Calculated properties

We ran rev-vdW-DF2 on ordered GaTe₀.₅Se₀.₅ (P6₃mc, #186) and found that its formation energy is -0.42 eV per atom.

We ran PET-MAD-S 1.6 (machine-learned potential) on C₃Si₃N₈ (Pm, #6) and found that its formation energy is -0.21 eV per atom.

When ordered HfS₀.₄Se₁.₆ (P3̄m1, #164) is calculated with PBE+D3(BJ), the formation energy is -1.41 eV per atom.

We ran r2SCAN+rVV10 on Co4N (Pm-3m) (spins ferromagnetic) (remark: doubtful: it includes the strain energy of another functional's geometry) and found that its formation energy is 0.05 eV per atom.

We ran optB88-vdW on Na₂Cd₃Te₄ (P4̄3m, #215) and found that its formation energy is -0.57 eV per atom.

When W₂RuPt (Pmm2, #25) is calculated with rSCAN (remark: doubtful: it includes the strain energy of another functional's geometry), the formation energy is -0.08 eV per atom.

We ran PET-OMat-S (machine-learned potential) on K₂LiTe₃ (Cmcm, #63) and found that its formation energy is -0.76 eV per atom.

We ran GGA-PBEsol on BaFe2TiO6 (R3) and found that its formation energy is -2.13 eV per atom.

We ran GGA-PBEsol on Li₂Cu₂SnS₄ (I4̄2m, #121) (remark: doubtful: it includes the strain energy of another functional's geometry) and found that its formation energy is -0.51 eV per atom.

When ordered Sc₀.₅Al₀.₅N (C2/m, #12) is calculated with GGA-PBEsol (remark: doubtful: it includes the strain energy of another functional's geometry), the formation energy is -1.62 eV per atom.

We ran revPBE on ordered Si₀.₅Ge₀.₅ (P6₃/mmc, #194) and found that its formation energy is 0.37 eV per atom.

When zinc-blende SnC is calculated with GGA-PBEsol, the formation energy is 0.76 eV per atom.